| Crystal | Space group | Case | Theory | Remark | Theoretical lowest direct band-gap energy E_dir [eV] | experiment |
|---|---|---|---|---|---|---|
| BrILi4O | No. 107 | - | HISS | - | 6.106 | - |
| ramsdellite titania | - | +2.4% biaxial strain in the (100) plane | LDA | - | 2.536 | unstrained TiO2 (anatase, I41/amd): smallest direct gap = 3.5 eV |
| anti-La2O3-type Mg3Sb2 | - | - | rSCAN | - | 1.699 | - |
| KLaSTe | R3m | - | DD-PBE0 | - | 3.186 | - |
| Ga5InSb6 | No. 157 | - | ωB97X | - | 4.471 | - |
| As2B3Sb | No. 119 | +2% biaxial strain in the (001) plane, other dimensions held | GW (G0W0@PBEsol) | - | 1.309 | - |
| Na2Se3Ti | No. 44 | on the lattice of Ag2TiSe3 | PBE0+SOC | - | 3.452 | - |
| MgZrF6 | Fm-3m | - | LDA | - | 7.032 | - |
| tetragonal silicon(IV) sulfide | - | - | PBEsol+D3(BJ) | - | 3.198 | - |
| B3 beryllium sulphide | - | -1.5% biaxial strain in the (111) plane, other dimensions held | DD-RSH-CAM | - | 7.201 | - |
| AgSc2AsSe2 | I-4m2 | +3% uniaxial strain along [100], other dimensions held | DD-r²SCANH | - | 2.687 | - |
| Mg4SSe3 | I-42m | - | HSE06 | - | 3.761 | - |
| CaO4Sr | No. 5 | -1.5% biaxial strain in the (001) plane | LDA | - | 3.384 | - |
| Pb2Hg4Se3S3 | P1 | +3% biaxial strain in the (001) plane, other dimensions held | HSE06 | - | 1.987 | - |
| HfSeTe | No. 156 | +1% biaxial strain in the (0001) plane | HSE12s | - | 1.401 | - |
| aluminium niobate (AlNbO4) | No. 65 | +2% biaxial strain in the (100) plane, other dimensions held | TM | - | 1.532 | - |
| InSbS4 | P2/m | -1.5% uniaxial strain along [010] | r²SCAN+D3(BJ) | - | 0.983 | - |
| AsCa2MgP | No. 36 | +2.4% biaxial strain in the (010) plane | HSE06 | - | 2.214 | - |
| Zr2Pt2GeSn | R3m | on the lattice of Ti2Pt2GeSn | MN15 | - | 3.107 | - |
| Pb3Se5Zn2 | No. 160 | - | HSE06 | - | 1.304 | - |
| Al3N2P | No. 119 | on the lattice of Ga3N2P | HISS | - | 1.811 | - |
| beta-Al2TiO5 | Cmcm | +1.2% uniaxial strain along [010] | HSE06 | - | 5.001 | - |
| Br2ClTl3 | No. 71 | - | DD-RSH-CAM | - | 3.559 | - |
| AlAsCdSe | No. 160 | on the lattice of ZnAlAsSe | HSE06 | - | 2.668 | - |
| hafnium triselenide (HfSe3) | No. 11 | +1.5% uniaxial strain along [010] | LDA | - | 0.638 | - |
| BaAu2SiTe3Se | Cm | - | rev-vdW-DF2 | - | 0.506 | - |
| Mg2YBiO6 | R3 | - | LDA | - | 2.081 | - |
| MgSe7Y4 | No. 8 | +3% uniaxial strain along [010], other dimensions held | HSE06 | - | 1.993 | - |
| MgSnPAs | I212121 | - | HSE06 | - | 1.690 | - |
| CuSiPS | R3m | - | PBEsol | doubtful: the gap is so narrow that the bands may be crossed or inverted | 0.817 | - |
| thortveitite (Sc2Si2O7) | C2/m | +3% biaxial strain in the (100) plane, other dimensions held | DD-RSH-CAM | - | 8.585 | - |
| CaInO2I | C2/m | - | revM11 | - | 7.952 | - |